Relaxed structures from a DFT study of N on As's site in Al8SbAs7 (F-43m)

They can include metastable forms and reference structures, such as a clean host or a free molecule. Learned potentials proposed many of the starting structures, and made any amorphous part.

A periodic cell (Al32As27NSb4), relaxed in r2SCAN:
64
Lattice="0 11.485 0 -11.485 0 0 0 0 11.485" pbc="T T T"
As -2.871 2.881 -0.001
As -8.601 8.609 0
Al -9.986 1.494 1.486
Al -4.312 1.473 1.464
Al -7.229 4.254 1.505
Al -1.465 4.316 1.467
Al -10.013 7.17 1.463
Al -4.253 7.235 1.503
Al -7.165 10.018 1.464
Al -1.49 9.992 1.485
As -2.874 0.007 2.87
As -11.482 2.881 2.874
As -2.953 5.739 2.95
As -11.475 8.609 2.871
As -8.602 11.482 2.874
As -5.732 2.958 2.952
As -8.525 5.753 2.95
As -5.749 8.532 2.953
Al -7.226 1.506 4.249
Al -9.976 4.26 4.249
Al -1.504 7.234 4.248
Al -4.25 9.979 4.248
Al -1.467 1.471 4.308
Al -10.015 10.019 4.311
Al -4.555 4.559 4.557
Al -6.923 6.925 4.558
As -11.483 0.005 5.737
As -8.526 2.957 5.739
As -2.952 2.955 5.734
Sb -11.484 5.745 5.743
N -5.736 5.745 5.736
As -8.526 8.533 5.728
As -2.95 8.533 5.745
Sb -5.741 11.482 5.741
Al -6.926 4.559 6.919
Al -4.557 6.927 6.921
Al -10.014 1.468 7.166
Al -4.253 1.508 7.229
Al -1.508 4.255 7.23
Al -9.971 7.233 7.225
Al -7.23 9.975 7.23
Al -1.464 10.017 7.166
As -5.743 2.964 8.522
As -8.522 5.739 8.523
As -2.956 5.752 8.527
As -5.731 8.53 8.525
As -8.601 0.008 8.602
As -11.476 2.883 8.6
As -11.483 8.606 8.599
As -2.876 11.481 8.599
Al -7.164 1.47 10.012
Al -1.489 1.493 9.985
Al -10.014 4.319 10.012
Al -4.25 4.255 9.977
Al -7.229 7.234 9.973
Al -1.465 7.171 10.01
Al -9.989 9.994 9.988
Al -4.313 10.018 10.011
Sb -11.482 0.002 11.48
As -5.737 0.003 11.479
As -8.601 2.882 11.472
As -11.483 5.744 11.479
Sb -5.742 5.745 11.48
As -2.876 8.607 11.472

A periodic cell (Al32As27NSb4, charge -2), relaxed in r2SCAN:
64
Lattice="0 11.485 0 -11.485 0 0 0 0 11.485" pbc="T T T"
As -2.874 2.885 0.005
As -8.599 8.609 0.004
Al -9.985 1.501 1.496
Al -4.332 1.472 1.471
Al -7.224 4.258 1.518
Al -1.46 4.336 1.459
Al -10.011 7.152 1.473
Al -4.246 7.237 1.518
Al -7.148 10.021 1.459
Al -1.49 9.993 1.488
As -2.875 0.014 2.874
As -0.007 2.885 2.874
As -5.706 2.954 2.943
As -2.945 5.716 2.944
As -8.528 5.777 2.944
As -5.766 8.538 2.944
As -11.471 8.607 2.875
As -8.6 11.477 2.871
Al -7.227 1.523 4.236
Al -9.96 4.257 4.238
Al -1.519 7.236 4.244
Al -4.245 9.964 4.244
Al -1.472 1.47 4.332
Al -10.013 10.011 4.33
Al -4.596 4.559 4.597
Al -6.925 6.889 4.596
As -11.47 0.012 5.728
Sb -5.735 0.006 5.734
As -2.944 2.953 5.705
Sb -11.477 5.747 5.735
As -8.531 8.54 5.704
As -8.53 2.953 5.76
N -5.758 5.726 5.756
As -2.943 8.54 5.765
Al -6.924 4.561 6.92
Al -4.595 6.889 6.92
Al -1.46 10.022 7.147
Al -10.014 1.468 7.16
Al -4.238 1.522 7.226
Al -1.52 4.258 7.223
Al -9.96 7.244 7.226
Al -7.225 9.963 7.222
As -5.761 2.954 8.527
As -8.531 5.722 8.53
As -2.945 5.777 8.527
As -5.706 8.54 8.527
As -8.597 0.007 8.598
As -11.476 2.884 8.597
As -0.007 8.608 8.599
As -2.874 11.476 8.6
Al -7.16 1.469 10.013
Al -1.497 1.5 9.982
Al -10.016 4.322 10.015
Al -4.239 4.256 9.958
Al -1.474 7.15 10.011
Al -7.226 7.245 9.958
Al -9.984 9.986 9.982
Al -4.334 10.01 10.011
Sb -11.478 0.006 11.476
As -5.73 0.013 11.47
As -8.599 2.884 11.474
Sb -5.736 5.748 11.476
As -11.47 5.756 11.469
As -2.876 8.607 11.468

A periodic cell (Al32As27NSb4, charge -1, atomic moments summing to 0.3 μB), relaxed in r2SCAN:
64
Lattice="0 11.485 0 -11.485 0 0 0 0 11.485" pbc="T T T"
As -2.869 2.889 0.008
As -8.594 8.613 0.007
Al -9.982 1.5 1.493
Al -4.319 1.473 1.468
Al -7.223 4.261 1.514
Al -1.456 4.334 1.464
Al -10.01 7.163 1.468
Al -4.245 7.24 1.513
Al -7.15 10.027 1.463
Al -1.485 9.997 1.494
As -8.596 -0.001 2.877
As -2.87 0.016 2.877
As -11.483 2.886 2.875
As -5.714 2.959 2.946
As -2.947 5.729 2.949
As -8.525 5.769 2.947
As -5.755 8.538 2.95
As -11.468 8.611 2.878
Al -7.22 1.52 4.244
Al -9.964 4.263 4.244
Al -1.508 7.237 4.248
Al -4.246 9.976 4.248
Al -1.463 1.475 4.325
Al -10.01 10.02 4.324
Al -4.578 4.565 4.582
Al -6.92 6.907 4.58
As -11.47 0.013 5.736
Sb -5.734 0.008 5.738
As -8.523 2.961 5.749
As -2.945 2.958 5.721
Sb -11.475 5.749 5.74
N -5.742 5.739 5.747
As -8.526 8.54 5.72
As -2.945 8.539 5.755
Al -6.916 4.567 6.92
Al -4.572 6.911 6.926
Al -10.008 1.475 7.163
Al -4.24 1.519 7.228
Al -1.51 4.26 7.227
Al -9.964 7.244 7.228
Al -7.222 9.973 7.226
Al -1.459 10.024 7.155
As -5.747 2.96 8.529
As -8.523 5.737 8.529
As -2.943 5.768 8.53
As -5.715 8.54 8.53
As -8.596 0.009 8.6
As -2.868 0 8.603
As -11.474 2.886 8.601
As -11.483 8.616 8.603
Al -7.16 1.473 10.014
Al -1.489 1.503 9.99
Al -10.01 4.323 10.014
Al -4.24 4.261 9.97
Al -7.222 7.243 9.97
Al -1.464 7.166 10.013
Al -9.98 9.995 9.99
Al -4.317 10.019 10.014
Sb -11.477 0.007 11.481
As -5.729 0.013 11.473
As -8.596 2.887 11.477
Sb -5.734 5.749 11.482
As -11.47 5.754 11.473
As -2.869 8.613 11.475

A periodic cell (Al32As27NSb4), relaxed in r2SCAN:
64
Lattice="0 11.485 0 -11.485 0 0 0 0 11.485" pbc="T T T"
Sb -11.479 0.011 0.006
As -11.48 5.737 0.005
As -8.608 8.615 0.005
As -5.741 0.081 0.09
As -8.516 2.881 0.08
As -2.952 2.872 0.085
Sb -5.752 5.669 0.066
Al -1.444 4.308 1.434
Al -10.014 7.138 1.437
Al -7.175 10.065 1.437
Al -9.973 1.501 1.494
Al -4.25 7.226 1.483
Al -1.53 10.038 1.495
Al -4.562 1.683 1.684
Al -6.953 4.012 1.725
As -8.516 0.092 2.876
As -2.955 0.085 2.87
N -5.742 2.872 2.866
As -0.003 2.869 2.869
As -8.518 5.655 2.856
As -2.957 5.655 2.868
As -5.742 8.612 2.868
As -0.001 8.615 2.869
Al -6.954 1.728 4.015
Al -4.564 4.056 4.059
Al -9.972 4.243 4.239
Al -1.529 7.184 4.239
Al -1.448 1.433 4.306
Al -7.176 7.157 4.302
Al -4.249 9.996 4.252
Al -10.01 10.087 4.299
As -11.478 0.007 5.726
Sb -5.744 0.075 5.667
As -8.519 2.862 5.653
As -2.955 2.869 5.654
Sb -11.478 5.729 5.731
As -5.742 5.66 5.651
As -8.605 8.612 5.732
As -2.87 8.604 5.737
Al -10.018 1.436 7.136
Al -4.314 7.131 7.13
Al -4.249 1.489 7.229
Al -1.53 4.242 7.189
Al -7.17 4.306 7.153
Al -9.993 7.232 7.231
Al -7.228 10.025 7.201
Al -1.426 10.054 7.167
As -8.603 0.013 8.611
As -2.87 -0.001 8.617
As -11.484 2.873 8.613
As -5.746 2.872 8.611
As -8.604 5.729 8.607
As -2.871 5.744 8.605
As -5.737 8.612 8.609
As -0.002 8.615 8.608
Al -1.531 1.5 10.036
Al -4.249 4.253 9.997
Al -7.233 7.202 10.02
Al -9.993 9.995 9.988
Al -7.168 1.432 10.07
Al -10.014 4.306 10.09
Al -1.427 7.175 10.051
Al -4.318 10.095 10.09
As -2.873 8.623 11.479

A periodic cell (Al32As27NSb4, charge +2), relaxed in r2SCAN with forces of up to 0.16 eV/Å left:
64
Lattice="0 11.485 0 -11.485 0 0 0 0 11.485" pbc="T T T"
As -0.019 5.728 0.009
As -8.613 8.606 0.048
As -2.887 8.6 0.003
Sb -11.451 11.469 0.088
As -3.025 2.829 0.169
Sb -5.784 5.572 0.19
Al -7.04 10.053 1.297
Al -9.972 1.677 1.365
Al -1.452 4.278 1.441
Al -9.996 7.075 1.441
Al -4.287 7.235 1.503
Al -1.598 10.051 1.51
Al -4.79 1.459 1.559
Al -7.2 3.771 1.59
As -8.009 0.608 2.403
N -6.46 2.153 2.441
As -8.525 5.572 2.845
As -0.009 8.602 2.828
As -3.037 0.09 2.859
As -11.47 2.895 2.877
As -2.811 5.807 2.865
As -5.747 8.644 2.877
Al -1.462 1.435 4.224
Al -7.163 7.124 4.223
Al -7.018 1.716 4.264
Al -9.995 4.265 4.287
Al -1.46 7.266 4.313
Al -4.247 9.995 4.285
Al -10.348 9.741 4.609
Al -3.923 4.677 4.67
As -0.028 0.043 5.723
As -8.56 8.575 5.717
Sb -5.715 0.047 5.757
As -2.829 2.843 5.767
As -8.566 2.909 5.751
Sb -11.473 5.747 5.796
As -5.751 5.783 5.771
As -2.866 8.636 5.786
Al -10.038 1.433 7.178
Al -7.16 4.324 7.218
Al -4.296 7.199 7.238
Al -7.234 9.999 7.242
Al -1.423 10.077 7.21
Al -4.235 1.505 7.296
Al -1.477 4.254 7.303
Al -9.977 7.256 7.269
As -2.817 0.023 8.644
As -5.729 2.896 8.622
As -8.587 5.785 8.617
As -0.001 8.629 8.634
As -8.647 11.454 8.594
As -0.018 2.842 8.658
As -2.882 5.739 8.662
As -5.753 8.591 8.656
Al -7.199 1.411 9.964
Al -10.087 4.383 9.981
Al -9.996 9.981 10.024
Al -4.249 10.034 10.002
Al -1.535 1.501 10.138
Al -4.253 4.248 10.064
Al -7.209 7.162 10.109
Al -1.428 7.178 10.073
As -8.629 2.932 11.29
As -5.711 11.47 11.323

A periodic cell (Al32As27NSb4, charge -2), relaxed in r2SCAN with forces of up to 0.36 eV/Å left:
64
Lattice="0 11.485 0 -11.485 0 0 0 0 11.485" pbc="T T T"
As -8.562 2.883 0.014
As -8.591 8.617 0.001
As -2.895 8.592 0.004
Sb 0.001 11.482 0.026
As -5.713 0.108 0.112
As -2.913 2.87 0.072
Sb -5.859 5.558 0.183
Al -1.411 4.31 1.431
Al -7.164 10.06 1.445
Al -9.921 1.494 1.501
Al -10.015 7.178 1.462
Al -4.279 7.17 1.481
Al -1.546 10.003 1.511
Al -4.447 1.706 1.749
Al -7.116 3.802 1.94
As -8.533 0.019 2.886
As -2.908 0.06 2.884
N -5.555 2.84 2.902
As -11.45 2.871 2.872
As -8.562 5.73 2.858
As -2.912 5.67 2.872
As -5.721 8.608 2.874
As -0.027 8.608 2.875
Al -7.069 1.891 3.85
Al -4.446 3.993 4.036
Al -9.919 4.241 4.248
Al -1.412 1.43 4.311
Al -7.176 7.155 4.299
Al -1.528 7.196 4.255
Al -10.005 10.049 4.289
Al -4.262 10.026 4.27
Sb -5.822 0.145 5.597
As -5.714 5.63 5.634
As -8.531 2.855 5.723
As -2.908 2.857 5.682
Sb 0.001 5.715 5.745
As -8.59 8.606 5.745
As -11.447 11.482 5.744
As -2.884 8.614 5.753
Al -4.323 7.12 7.136
Al -10.006 1.452 7.175
Al -4.263 1.471 7.201
Al -1.545 4.23 7.224
Al -7.164 4.297 7.167
Al -9.984 7.229 7.233
Al -7.204 10.036 7.192
Al -1.424 10.052 7.174
As -8.59 -0.001 8.62
As -5.722 2.867 8.618
As -0.026 2.864 8.618
As -8.591 5.739 8.611
As -2.894 5.737 8.634
As -11.483 8.613 8.614
As -5.738 8.601 8.625
As -2.884 11.473 8.612
Al -1.529 1.487 10.031
Al -10.015 4.278 10.049
Al -9.984 9.995 9.997
Al -7.176 1.443 10.073
Al -4.28 4.261 10.056
Al -7.208 7.165 10.061
Al -1.431 7.17 10.056
Al -4.323 10.091 10.106
As -11.45 5.747 11.479

A periodic cell (Al32As27NSb4, charge -1, atomic moments summing to 0.3 μB), relaxed in r2SCAN with forces of up to 0.20 eV/Å left:
64
Lattice="0 11.485 0 -11.485 0 0 0 0 11.485" pbc="T T T"
Sb -0.004 0.004 0.01
As -8.544 2.888 0.049
As -5.725 0.108 0.095
As -2.94 2.875 0.064
Sb -5.811 5.63 0.106
Al -1.44 4.316 1.422
Al -10.01 7.16 1.438
Al -7.168 10.073 1.428
Al -9.963 1.5 1.487
Al -4.268 7.207 1.473
Al -1.545 10.018 1.502
Al -4.52 1.715 1.725
Al -7.031 3.938 1.798
As -8.543 5.687 2.849
As -8.53 0.064 2.871
As -2.94 0.077 2.865
As -11.48 2.877 2.86
N -5.712 2.865 2.869
As -2.939 5.675 2.862
As -5.74 8.616 2.862
As -0.005 8.617 2.861
Al -7.008 1.78 3.955
Al -4.515 4.015 4.024
Al -9.962 4.248 4.237
Al -1.527 7.2 4.235
Al -4.256 10.013 4.248
Al -1.443 1.438 4.298
Al -7.175 7.154 4.293
Al -10.013 10.076 4.29
Sb -5.781 0.104 5.634
As -5.723 5.643 5.629
As -11.47 0.01 5.726
As -8.529 2.864 5.672
As -2.938 2.871 5.661
Sb -0.005 5.726 5.732
As -8.6 8.612 5.724
As -2.878 8.617 5.734
Al -10.015 1.446 7.144
Al -7.167 4.309 7.147
Al -4.32 7.131 7.119
Al -4.255 1.49 7.21
Al -1.544 4.235 7.204
Al -9.994 7.236 7.22
Al -7.225 10.03 7.191
Al -1.43 10.059 7.163
As -8.599 0.013 8.608
As -2.877 0.003 8.606
As -5.741 2.875 8.605
As -0.005 2.876 8.605
As -8.601 5.742 8.596
As -2.889 5.748 8.609
As -5.735 8.618 8.604
As -0.003 8.619 8.601
Al -1.528 1.503 10.023
Al -4.267 4.263 10.014
Al -7.224 7.198 10.022
Al -1.431 7.176 10.045
Al -9.994 10.002 9.983
Al -7.175 1.444 10.067
Al -10.013 4.298 10.063
Al -4.32 10.103 10.092
As -11.466 5.745 11.477
As -8.6 8.627 11.476
As -2.888 8.611 11.473

A periodic cell (Al64As55NSb8, charge -1, atomic moments summing to 0.3 μB), relaxed in r2SCAN with forces of up to 0.19 eV/Å left:
128
Lattice="-11.485 0 11.485 0 11.485 11.485 -11.485 11.485 0" pbc="T T T"
Sb -0.001 0.005 0.007
As -2.868 2.872 0.007
As -5.733 2.87 2.873
As -2.867 5.734 2.872
As -8.609 5.752 2.875
As -11.488 8.606 2.884
As -14.35 11.489 2.877
Al -4.305 4.31 4.316
Al -7.162 7.18 4.31
Al -10.015 10.082 4.296
Al -12.897 12.922 4.307
Sb -0.003 5.736 5.737
As -8.61 8.614 5.734
As -2.885 8.626 5.748
Sb -17.226 11.484 5.744
As -11.471 11.484 5.745
As -14.348 14.35 5.739
As -8.614 2.871 5.755
As -5.737 5.74 5.751
Al -7.167 4.305 7.185
Al -9.988 7.235 7.241
Al -4.313 7.184 7.184
Al -7.229 10.041 7.185
Al -12.922 10.052 7.173
Al -10.015 12.935 7.152
Al -15.735 12.986 7.244
Al -12.982 15.734 7.25
As -11.488 2.881 8.608
As -8.611 5.729 8.624
As -2.883 5.75 8.628
As -17.211 8.612 8.613
As -11.495 8.61 8.617
As -5.76 8.614 8.613
As -0.007 8.611 8.617
As -20.09 11.491 8.626
As -14.367 11.478 8.625
As -8.609 11.49 8.613
As -2.885 11.48 8.602
As -11.489 14.343 8.622
As -17.229 14.355 8.631
Al -7.224 7.186 10.041
Al -9.988 9.987 9.993
Al -4.314 10.044 10.045
Al -7.164 12.917 10.048
Al -13.027 12.995 10.025
Al -15.742 15.746 10.025
Al -10.053 15.791 10.044
Al -10.016 4.294 10.088
Al -12.924 7.171 10.056
Al -15.812 10.1 10.103
Al -18.658 12.917 10.087
Al -12.915 18.657 10.058
Sb -17.227 5.745 11.484
As -11.473 5.739 11.491
As -20.088 8.622 11.495
As -14.366 8.624 11.487
As -8.61 8.602 11.497
As -2.882 8.6 11.481
Sb -11.496 11.489 11.486
As -5.736 11.478 11.487
As -20.016 14.371 11.549
As -8.611 14.351 11.476
As -11.475 17.226 11.488
As -17.203 11.586 11.589
As -14.422 14.354 11.56
Sb -17.289 17.105 11.605
Al -12.901 4.303 12.926
Al -10.017 7.144 12.937
Al -7.168 10.045 12.921
Al -18.661 10.085 12.921
Al -4.305 12.915 12.919
Al -12.931 15.799 12.911
Al -10.051 18.67 12.921
Al -15.738 7.243 12.99
Al -13.022 10.031 12.993
Al -21.434 12.975 12.978
Al -9.995 12.982 12.983
Al -7.238 15.733 12.979
Al -15.747 18.688 12.964
Al -12.982 21.465 12.98
Al -15.985 13.201 13.194
Al -18.504 15.42 13.303
As -11.489 8.62 14.346
As -20.022 17.164 14.343
As -17.229 8.629 14.362
As -20.023 11.542 14.374
As -8.614 11.473 14.356
As -14.422 11.559 14.357
As -22.947 14.354 14.356
N -17.153 14.358 14.351
As -11.498 14.354 14.359
As -14.426 17.148 14.353
As -17.232 20.081 14.355
Al -18.515 13.313 15.409
Al -15.992 15.524 15.517
Al -12.983 7.248 15.735
Al -7.239 12.98 15.733
Al -21.436 15.733 15.738
Al -9.992 15.729 15.729
Al -13.025 18.682 15.717
Al -15.738 21.468 15.726
Al -15.748 10.032 15.751
Al -10.054 10.042 15.795
Al -12.931 12.907 15.804
Al -18.664 18.63 15.795
Sb -17.305 11.608 17.101
As -17.211 17.122 17.125
As -11.479 11.478 17.232
As -20.028 14.337 17.173
As -14.426 14.351 17.152
Sb -11.493 17.225 17.222
As -20.092 20.087 17.223
As -14.367 20.083 17.228
Al -18.667 15.792 18.63
Al -15.813 18.608 18.611
Al -12.92 10.052 18.662
Al -10.054 12.916 18.67
Al -15.753 12.958 18.681
Al -13.02 15.719 18.678
Al -21.478 18.718 18.722
Al -18.722 21.47 18.729
As -17.232 14.349 20.082
As -20.091 17.218 20.091
As -14.365 17.222 20.085
Al -12.982 12.977 21.468
Al -15.74 15.723 21.469
Al -18.723 18.729 21.469
Al -21.476 21.476 21.48

A periodic cell (Al64As55NSb8), relaxed in r2SCAN:
128
Lattice="-11.485 0 11.485 0 11.485 11.485 -11.485 11.485 0" pbc="T T T"
As -2.867 2.871 0.005
As -8.61 8.616 0.009
As -2.867 0.006 2.87
As -5.735 2.869 2.87
As -8.61 5.748 2.873
As -2.866 5.734 2.871
As -11.484 8.61 2.885
As -5.745 8.62 2.876
Al -4.306 4.307 4.309
Al -7.166 7.172 4.311
Al -10.013 10.091 4.308
Al -12.912 12.92 4.306
As -2.866 2.87 5.736
As -5.738 5.735 5.743
As -8.613 8.611 5.733
Sb -17.228 11.482 5.744
As -11.478 11.489 5.736
As -8.612 2.866 5.751
As -2.868 8.614 5.755
Al -10.013 12.918 7.135
Al -7.17 4.304 7.175
Al -10.001 7.235 7.235
Al -4.314 7.172 7.176
Al -7.244 10.023 7.204
Al -12.919 10.054 7.173
Al -15.737 12.983 7.235
Al -12.974 15.732 7.237
As -8.61 0.008 8.618
As -11.484 2.887 8.611
As -8.613 5.732 8.612
As -2.868 5.749 8.617
As -17.207 8.614 8.615
As -11.496 8.614 8.614
As -5.752 8.614 8.612
As -14.364 11.486 8.62
As -8.613 11.495 8.615
As -2.866 11.475 8.611
As -11.485 14.34 8.616
As -17.228 14.359 8.621
As -5.747 14.353 8.606
As -8.611 17.218 8.611
As -11.483 20.091 8.617
Al -7.244 7.205 10.021
Al -9.999 9.992 9.992
Al -13.021 12.981 10.037
Al -15.73 15.744 10.004
Al -10.054 15.789 10.05
Al -10.013 4.308 10.092
Al -12.918 7.174 10.055
Al -4.31 10.05 10.051
Al -15.799 10.096 10.097
Al -18.662 12.919 10.07
Al -7.168 12.919 10.053
Al -12.909 18.654 10.057
Sb -17.226 5.744 11.483
As -11.478 5.737 11.489
As -14.365 8.619 11.488
As -8.612 8.615 11.494
As -2.867 8.609 11.477
Sb -22.96 11.489 11.489
Sb -11.488 11.492 11.493
As -5.737 11.484 11.483
As -8.611 14.354 11.479
As -11.483 17.221 11.491
As -17.23 11.569 11.571
As -20.005 14.368 11.569
As -14.441 14.356 11.573
Sb -17.247 17.157 11.555
Al -12.911 4.305 12.919
Al -10.014 7.137 12.917
Al -18.662 10.069 12.92
Al -7.166 10.053 12.918
Al -4.306 12.916 12.915
Al -12.933 15.796 12.916
Al -10.053 18.661 12.922
Al -15.736 7.235 12.986
Al -13.023 10.037 12.984
Al -21.455 12.981 12.979
Al -9.988 12.981 12.984
Al -7.235 15.734 12.977
Al -15.73 18.709 12.969
Al -12.974 21.475 12.98
Al -16.048 13.166 13.167
Al -18.446 15.499 13.214
As -11.485 8.615 14.341
As -20.008 17.144 14.342
As -5.746 8.605 14.352
As -8.611 11.475 14.356
As -20.007 11.569 14.367
As -14.442 11.573 14.359
As -22.966 14.356 14.356
N -17.232 14.356 14.356
As -11.495 14.356 14.355
As -14.439 17.14 14.356
Al -18.446 13.212 15.5
Al -16.047 15.547 15.545
Al -12.976 7.237 15.733
Al -15.729 10 15.745
Al -7.235 12.976 15.733
Al -21.454 15.731 15.731
Al -9.987 15.726 15.73
Al -13.021 18.676 15.731
Al -15.737 21.476 15.726
Al -10.056 10.049 15.791
Al -12.932 12.916 15.796
Al -18.662 18.64 15.793
As -20.006 14.344 17.144
As -14.441 14.354 17.139
As -17.227 17.142 17.142
As -8.609 8.61 17.217
As -11.488 11.486 17.223
Sb -17.241 11.556 17.157
Sb -22.962 17.223 17.222
Sb -11.489 17.218 17.22
As -14.364 20.093 17.225
Al -18.662 15.794 18.641
Al -15.798 18.617 18.617
Al -12.907 10.05 18.661
Al -10.057 12.918 18.663
Al -15.729 12.97 18.712
Al -13.023 15.729 18.676
Al -21.471 18.718 18.718
Al -18.718 21.472 18.725
As -14.363 17.226 20.093
Al -12.974 12.98 21.474
Al -15.737 15.727 21.475
Al -18.718 18.724 21.473
Al -21.472 21.475 21.477

A periodic cell (Al32As27NSb4), relaxed in HSE06:
64
Lattice="0 11.485 0 -11.485 0 0 0 0 11.485" pbc="T T T"
Sb -11.476 0.013 0.009
As -11.48 5.735 0.005
As -8.606 8.617 0.009
As -5.735 0.086 0.085
As -8.517 2.888 0.082
As -2.956 2.866 0.086
Sb -5.759 5.672 0.067
Al -1.449 4.306 1.433
Al -10.015 7.137 1.436
Al -7.171 10.072 1.435
Al -9.968 1.502 1.498
Al -4.25 7.223 1.486
Al -1.528 10.038 1.499
Al -4.564 1.682 1.684
Al -6.953 4.012 1.726
As -8.515 0.088 2.881
As -2.956 0.088 2.866
N -5.743 2.872 2.867
As -0.004 2.87 2.868
As -8.517 5.656 2.851
As -2.956 5.653 2.873
As -5.745 8.612 2.868
As 0.001 8.613 2.868
Al -6.954 1.725 4.014
Al -4.563 4.055 4.057
Al -9.968 4.241 4.237
Al -1.529 7.187 4.238
Al -4.25 9.999 4.249
Al -1.45 1.433 4.306
Al -7.174 7.151 4.303
Al -10.015 10.088 4.3
As -11.479 0.008 5.73
Sb -5.751 0.072 5.668
As -8.515 2.857 5.651
As -2.957 2.872 5.651
Sb -11.476 5.729 5.726
As -5.735 5.656 5.652
As -8.605 8.612 5.726
As -2.872 8.607 5.737
Al -10.016 1.439 7.135
Al -4.314 7.133 7.131
Al -4.25 1.49 7.226
Al -1.528 4.24 7.187
Al -7.171 4.305 7.151
Al -9.992 7.233 7.229
Al -7.231 10.021 7.203
Al -1.428 10.054 7.17
As -8.606 0.014 8.612
As -2.871 0.001 8.617
As -11.483 2.871 8.611
As -5.746 2.871 8.612
As -8.606 5.729 8.607
As -2.871 5.742 8.603
As -5.733 8.613 8.61
As -0.002 8.614 8.61
Al -1.529 1.5 10.036
Al -4.25 4.252 10.001
Al -7.235 7.205 10.019
Al -9.992 9.995 9.991
Al -7.172 1.435 10.074
Al -10.015 4.304 10.087
Al -1.428 7.173 10.051
Al -4.314 10.093 10.091
As -2.872 8.621 11.482

A periodic cell (Al32As27NSb4, charge -1, net moment 1 μB), relaxed in HSE06:
64
Lattice="0 11.485 0 -11.485 0 0 0 0 11.485" pbc="T T T"
Sb -0.015 0.006 0.006
As -8.6 8.622 0.004
As -5.717 0.107 0.089
As -8.54 2.895 0.05
As -2.942 2.867 0.074
Sb -5.81 5.633 0.105
Al -1.442 4.315 1.421
Al -10.015 7.155 1.44
Al -7.166 10.082 1.426
Al -9.959 1.502 1.486
Al -4.26 7.207 1.482
Al -1.548 10.014 1.51
Al -4.524 1.711 1.721
Al -7.025 3.939 1.797
As -8.539 5.686 2.84
As -8.526 0.072 2.875
As -2.94 0.086 2.856
As -11.482 2.876 2.86
N -5.708 2.864 2.871
As -2.941 5.662 2.87
As -11.482 8.619 2.862
As -5.746 8.615 2.86
Al -7.002 1.777 3.959
Al -4.521 4.018 4.029
Al -9.96 4.251 4.232
Al -1.536 7.208 4.223
Al -4.249 10.01 4.236
Al -1.445 1.437 4.299
Al -7.177 7.149 4.292
Al -10.011 10.083 4.288
Sb -5.777 0.097 5.636
As -5.718 5.647 5.631
As -11.472 0.009 5.729
As -8.527 2.863 5.663
As -2.939 2.88 5.652
Sb -0.015 5.731 5.729
As -8.602 8.613 5.719
As -2.881 8.615 5.736
Al -10.011 1.449 7.139
Al -7.166 4.308 7.141
Al -4.32 7.132 7.124
Al -4.25 1.499 7.21
Al -1.546 4.227 7.208
Al -9.987 7.236 7.224
Al -7.231 10.027 7.195
Al -1.433 10.056 7.166
As -8.603 0.017 8.609
As -2.881 0.002 8.607
As -11.483 2.874 8.603
As -5.744 2.876 8.608
As -8.599 5.734 8.599
As -2.886 5.746 8.609
As -5.735 8.616 8.604
As -0.002 8.618 8.604
Al -1.536 1.513 10.015
Al -4.26 4.256 10.016
Al -7.228 7.201 10.021
Al -1.436 7.178 10.045
Al -9.987 9.997 9.986
Al -7.177 1.444 10.072
Al -10.014 4.297 10.066
Al -4.321 10.098 10.089
As -11.471 5.745 11.476
As -2.888 8.613 11.476

A periodic cell (Al32As27NSb4, charge +2), relaxed in HSE06 with forces of up to 0.13 eV/Å left:
64
Lattice="0 11.485 0 -11.485 0 0 0 0 11.485" pbc="T T T"
As -0.017 5.734 0.014
As -2.88 8.601 0.011
As -8.622 8.61 0.062
Sb -11.456 11.461 0.086
As -3.036 2.816 0.175
Sb -5.795 5.567 0.184
Al -7.029 10.054 1.281
Al -9.974 1.683 1.351
Al -1.455 4.27 1.428
Al -9.989 7.066 1.45
Al -4.292 7.234 1.499
Al -1.608 10.057 1.525
Al -4.793 1.455 1.556
Al -7.196 3.775 1.587
As -7.999 0.614 2.388
N -6.459 2.155 2.442
As -8.514 5.566 2.843
As -0.005 8.603 2.811
As -3.05 0.099 2.863
As -11.472 2.893 2.87
As -2.811 5.8 2.854
As -5.749 8.65 2.87
Al -1.462 1.431 4.216
Al -7.163 7.125 4.213
Al -7.02 1.714 4.264
Al -9.998 4.269 4.278
Al -1.465 7.272 4.297
Al -4.234 9.982 4.279
Al -10.374 9.72 4.632
Al -3.908 4.695 4.693
Sb -5.7 0.043 5.75
As -0.033 0.052 5.732
As -8.565 2.921 5.745
As -8.556 8.57 5.717
As -2.822 2.834 5.769
Sb -11.48 5.755 5.795
As -5.763 5.788 5.777
As -2.857 8.629 5.792
Al -10.03 1.439 7.175
Al -7.16 4.319 7.228
Al -4.296 7.202 7.238
Al -7.235 10.002 7.241
Al -1.425 10.075 7.215
Al -4.237 1.512 7.305
Al -1.479 4.252 7.307
Al -9.97 7.255 7.276
As -2.816 0.027 8.646
As -5.729 2.9 8.645
As -8.579 5.786 8.63
As -0.005 8.622 8.632
As -8.653 11.454 8.592
As -0.02 2.832 8.653
As -2.881 5.745 8.658
As -5.761 8.588 8.655
Al -7.205 1.408 9.967
Al -10.096 4.384 9.976
Al -9.996 9.973 10.021
Al -4.242 10.022 9.995
Al -1.539 1.507 10.141
Al -4.239 4.251 10.069
Al -7.212 7.172 10.121
Al -1.43 7.177 10.076
As -8.624 2.946 11.286
As -5.696 11.472 11.311
